Calculated properties

reaction S$_2$Cl$_2$(g) + e⁻ → SSCl(g) + Cl⁻(g), parent molecule: disulfur dichloride; CCSD(T)//ωB97X-D3(BJ) (remark: not checked against measurements); reaction threshold energy from thermochemistry at 0 K: -1.43 eV
reaction MnCl$_2$(g) + e⁻ → MnCl(g) + Cl⁻(g); B2GP-PLYP-D3(BJ)//ωB97X-D3(BJ) (remark: not checked against measurements); reaction threshold energy from thermochemistry at 0 K: 0.97 eV
the gas-phase dissociative electron attachment e⁻ + SiHF2Cl → SiHFCl⁻ + F; CCSD(T)//ωB97X-D3(BJ) (remark: not checked against measurements); reaction threshold energy from thermochemistry at 0 K: 4.83 eV
gas-phase dissociative electron attachment e⁻ + SeCl(NMe2) → SeCl + NMe2⁻; ωB97M-V//ωB97X-D3(BJ) (remark: not checked against measurements); reaction threshold energy from thermochemistry at 0 K: 1.82 eV
reaction SiHClI$_2$(g) + e⁻ → SiClI$_2$(g) + H⁻(g); B2GP-PLYP-D3(BJ)//ωB97X-D3(BJ) (remark: not checked against measurements); reaction threshold energy from thermochemistry at 0 K: 3.01 eV
gas-phase ion-pair formation e⁻ + SiPhCl2 → SiPhCl⁺ + Cl⁻ + e⁻; B2GP-PLYP-D3(BJ)//ωB97X-D3(BJ) (remark: not checked against measurements); reaction threshold energy from thermochemistry at 0 K: 7.82 eV
dissociative electron capture by gaseous AlCl(NH3) to form atomic chlorine and Al(NH3)⁻ (a loose cluster of fragments); ωB97M-V//ωB97X-D3(BJ) (remark: not checked against measurements); reaction threshold energy from thermochemistry at 0 K: 5.23 eV
gas-phase PH$_3$⁺ formation via e⁻ + Ni(CO)$_2$(PH$_3$) → Ni(CO)$_2$ + PH$_3$⁺ + 2e⁻; PBE0-D3(BJ)//ωB97X-D3(BJ) (remark: not checked against measurements); reaction threshold energy from thermochemistry at 0 K: 10.91 eV
gas-phase dissociative ionization e⁻ + ZnEt(SiMe3) → ZnEt + SiMe3⁺ + 2 e⁻; B2GP-PLYP-D3(BJ)//ωB97X-D3(BJ) (remark: not checked against measurements); reaction threshold energy from thermochemistry at 0 K: 8.96 eV
dissociative ionization of gaseous InI$_3$ into InI$_2$ + I⁺ + 2 e⁻ by electron impact; ωB97M-V//ωB97X-D3(BJ) (remark: not checked against measurements); reaction threshold energy from thermochemistry at 0 K: 12.82 eV
the gas-phase ion-pair formation e⁻ + SiOBr2 → SiOBr⁺ + Br⁻ + e⁻; ωB97M-V//ωB97X-D3(BJ) (remark: not checked against measurements); reaction threshold energy from thermochemistry at 0 K: 9.30 eV
the gas-phase ion-pair formation e⁻ + CF3CH2OH → CF3⁻ + CH2OH⁺ + e⁻, parent molecule: 2,2,2-trifluoroethanol; CCSD(T)//ωB97X-D3(BJ) (remark: not checked against measurements); reaction threshold energy from thermochemistry at 0 K: 9.85 eV